Computed values

Within r2SCAN+rVV10, a (100)-oriented surface of SnLi2O3 [Cmc2_1, #36] (5.0 Å slab) (remark: doubtful: it includes the strain energy of another functional's geometry) is found to have a γ_surf of 0.80 J/m^2.

A (101)-oriented surface of Ru3MnV2 [P4/mmm, #123] (8.5 Å slab) was studied in DFT-r2SCAN (remark: not the ground state), where its WF equals 3.95 eV.

AgYCa2Se4 [P2/m, #10] was studied in DFT-HSE06, where its cell volume per atom equals 25.2 Å^3/atom.

A (001)-oriented surface of RhSrAs [P2_13, #198] (13.0 Å slab) was studied in r2SCAN+SOC, where its DOS near EF (about ±0.2 eV) equals 0.488 states/eV per atom.

Within DFT-HSE06, a (11-20)-oriented surface of AlCo [P3m1, #156] (6.7 Å slab) is found to have a net spin moment of 0.88 μB/atom.

Within DFT-PBEsol, an Ir-on-Ti substitution in hexagonal TiZnO3 (with 12.5% iridium) is found to have a total spin moment ms of the cell of 1 μB and a largest on-site spin moment of 0.458 μB.

Within BEEF-vdW, AlAuTa2 [P4/mmm, #123] is found to have a c13 of 127.3 GPa, a c33 of 243.8 GPa, a c44 of 107.4 GPa, a Poisson's ratio (Hill) of 0.316, a vL (polycrystal) of 4.353 km/s and a vt (polycrystal) of 2.256 km/s.

Within TASK, a (100)-oriented surface of Sn3Ag8 [C2/m, #12] (9.1 Å slab) is found to have a WF of 3.81 eV.

SnHgCu2Se2Te2 [Fmm2, #42] was studied in BEEF-vdW, where its DOS near EF (about ±0.4 eV) equals 0.167 states/eV per atom.

L12 Pd3V was studied in optB88-vdW+SOC, where its DOS near EF (about ±0.4 eV) equals 1.020 states/eV per atom, its largest on-site spin moment equals 1.277 μB and its largest magnitude of the atomic orbital moment μL equals 0.026 μB.

Within SG4, a Cd-on-Cu substitution in V4Cu3NaO12 [Im-3, #204] (site fraction 1/6) (remark: doubtful: it includes the strain energy of another functional's geometry) is found to have a ΔE_sub of -0.46 eV.

Within DFT (LDA), a (001)-oriented surface of Au2PdMg8 [Immm, #71] (6.2 Å slab) (remark: doubtful) is found to have a DOS near EF (about ±0.2 eV) of 0.350 states/eV per atom.

UNiSb2 [P4/nmm] was studied in vdW-DF2, where its net spin moment equals 0.42 μB/atom.

Within DFT-HSE06, a neutral vacant Cu site in In3Cu2 [P-3m1, #164] (30-atom simulation cell) is found to have a DOS near EF (about ±0.4 eV) of 0.304 states/eV per atom.

The (100) surface of InAl2NP2 [Imm2] (7.5 Å film) was studied in HSE12s, where its valence band maximum below the vacuum level equals 6.09 eV.

Within PET-MAD-S 1.6 (machine-learned potential), a (001)-oriented surface of AlIn2 [C2/c, #15] (8.9 Å slab) (remark: doubtful) is found to have a γ_surf of 0.49 J/m^2.